{"compound": "α-cristobalite SiO2(101) with 4.9 single silanols per nm²", "system": "reaction O-SiH2(NEt2)* + H2 → O-SiH3* + HNEt2 (co-reactant's ligand exchange; following O-H* + SiH2(NEt2)2 → O-SiH2(NEt2)* + HNEt2; the grafted Si is bonded to one O of the surface), 1.63 nm² cell", "method": "transition-state theory on HSE06-D3(BJ)//r2SCAN+rVV10 with a ωB97M-V cluster correction", "remark": "r2SCAN+rVV10 missed its lab check on barriers; a lower path may exist", "lg(r/s⁻¹) per vacant site for reaction from the gas phase at 100 °C and 1 Torr": -22.7, "lg(r/s⁻¹) per vacant site for reaction from the gas phase at 200 °C and 1 Torr": -17.1, "lg(r/s⁻¹) per vacant site for reaction from the gas phase at 300 °C and 1 Torr": -13.5, "lg(r/s⁻¹) per vacant site for reaction from the gas phase at 400 °C and 1 Torr": -10.9}
{"compound": "clean monoclinic WO3(001) surface", "system": "etch step Cl2(g) → Cl (on 1 O) + Cl (on 1 W) (Cl2 breaking its Cl-Cl bond), 1.08 nm² cell", "method": "transition-state theory on r2SCAN+rVV10", "remark": "not checked against measurements", "lg(r/s⁻¹) per free surface site at 25 °C, starting from the gas at a pressure of 1 Torr": -13.0, "lg(r/s⁻¹) per free surface site at 250 °C, starting from the gas at a pressure of 1 Torr": -6.8, "lg(r/s⁻¹) per free surface site at 600 °C, starting from the gas at a pressure of 1 Torr": -3.3, "log10 of the unimolecular rate constant in s⁻¹ at 25 °C, adsorbed state to transition state": -11.1, "log10 of the unimolecular rate constant in s⁻¹ at 250 °C, adsorbed state to transition state": -1.4, "log10 of the unimolecular rate constant in s⁻¹ at 600 °C, adsorbed state to transition state": 3.7}